compound; symmetry; case; method; remark; substitution energy [eV]
PNO; I212121; Sb_{P}, sublattice concentration 1/12; DFT (r2SCAN); doubtful: the cell isn't fully relaxed; 4.0
Ta2Mo2CN; P-3m1; O substituting for C, 1 in 4; DFT (PBEsol); -; -1.0
rock-salt InAs; Fm-3m; Ni substituting for In, 1 in 16; DFT (PBEsol); doubtful; -0.1
BaZnPb; P63/mmc; Mg_{Zn}, sublattice concentration 1/8; WC; doubtful: it includes the strain energy of another functional's geometry; 0.0
Ti3TaAl2C2; P3m1; Ag_{Ti} (site 2 of 3), sublattice concentration 1/12; DFT (PBEsol); -; 3.9
chalcopyrite cadmium germanium arsenide; -; Mo_{Cd}, sublattice concentration 1/8; PET-MAD-S 1.6 (machine-learned potential); -; 2.4
6R-TaS2; R3m; Sn substituting for Ta (site 2 of 2), 1 in 8; DFT-LDA; doubtful: it includes the strain energy of another functional's geometry; 4.5
Ca2MgCu4Si3; C222; Ti_{Ca}, sublattice concentration 1/6; PET-OMAD-S (machine-learned potential); -; 0.8
ordered Sn0.375Ge0.625; Pmm2; Bi_{Sn} (site 1 of 3), sublattice concentration 1/12; DFT (r2SCAN); -; 0.9
alpha-tin; Fd-3m; C_{Sn}, sublattice concentration 1/32; DFT (PBEsol); -; 2.9
Fe4PtPd; F-43m; Mn_{Fe}, sublattice concentration 1/16; DFT (r2SCAN); doubtful; 0.3
NbNiSi; P4/nmm; Ga_{Si}, sublattice concentration 1/8; r2SCAN+rVV10; -; 1.2
Zr2Pd9Ga; P4/mmm; Ta_{Zr}, sublattice concentration 1/4; optB88-vdW; doubtful: it includes the strain energy of another functional's geometry; 1.4
Na2AcSbTe4; P2/m; Br substituting for Te (next to 1 Ac, 3 Na and 2 Sb), 1 in 16; PET-OMat-S (machine-learned potential); -; -1.1
MnBiAsO5; P-1; Ni_{Mn}, sublattice concentration 1/4; r2SCAN+rVV10; doubtful: it includes the strain energy of another functional's geometry; 1.8
L12 TaRh3; Pm-3m; Ru_{Ta}, sublattice concentration 1/8; DFT (PBEsol); -; 3.3
MnZnTi2O6; R3; Al_{Zn}, sublattice concentration 1/4; DFT (PBEsol); -; -2.3
NiCuSn2; P-3m1; Al_{Sn}, sublattice concentration 1/18; BEEF-vdW; doubtful: it includes the strain energy of another functional's geometry; 0.0
Ca2AgSi3; Fmmm; Pd substituting for Ag, 1 in 4; hybrid DFT (HSE06); -; -1.6
Zr2RuGa8; P4/mmm; Sn_{Ga} (site 2 of 3), sublattice concentration 1/32; PET-OMAD-S (machine-learned potential); -; 0.5
Nb2Fe3Co; P63/mmc; Cu_{Fe}, sublattice concentration 1/18; SevenNet-0 (machine-learned potential); -; 0.9
ordered InP0.25As0.5Sb0.25; P-4m2; C_{P}, sublattice concentration 1/4; PET-OMAD-S (machine-learned potential); -; 3.1
braggite (PdPt3S4); -; Se_{S}, sublattice concentration 1/16; vdW-DF2; doubtful: it includes the strain energy of another functional's geometry; 0.5
LuBiO4; C2/c; N_{O} (3-fold site), sublattice concentration 1/16; LAK; doubtful: it includes the strain energy of another functional's geometry; 4.8
Ta2W2Mo; R-3m; Hf substituting for W, 1 in 14; DFT (r2SCAN); -; 0.7
PdNi2B; Cmcm; Cl_{B}, sublattice concentration 1/6; vdW-DF-cx; doubtful: it includes the strain energy of another functional's geometry; 2.5
C15 TaCr2; -; Sc_{Ta}, sublattice concentration 1/8; hybrid DFT (HSE06); -; 0.5
Rb2NaTlF6; Fm-3m; In_{Tl}, sublattice concentration 1/4; optB88-vdW; doubtful: it includes the strain energy of another functional's geometry; -3.1
MgAg2TeSe4; Imma; Cu_{Mg}, sublattice concentration 1/4; DFT (PBEsol); -; 2.5
Sr3Ag3Zn8; C2/m; Ga_{Zn} (5-fold site), sublattice concentration 1/16; DFT (r2SCAN); -; -0.4
rhombohedral LaCuO3; -; Sc_{La}, sublattice concentration 1/8; PET-OMat-S (machine-learned potential); -; 1.3
In7P6As; Imm2; Ge substituting for P (site 3 of 3), 1 in 12; AM05; doubtful: it includes the strain energy of another functional's geometry; 1.4